First-principles data

Within SG4, O substituting for N (next to 3 Mo and 3 V) in V3Mo5N8 (space group P-3m1) (1 in 16) is found to have an electronic density of states near the Fermi level (within about 0.4 eV) of 0.482 states/eV per atom.
BaLa2Se3(10-10) surface (space group P-3m1) (15.0 Å thin film) was studied in r2SCAN+rVV10, where its work function Φ equals 3.36 eV.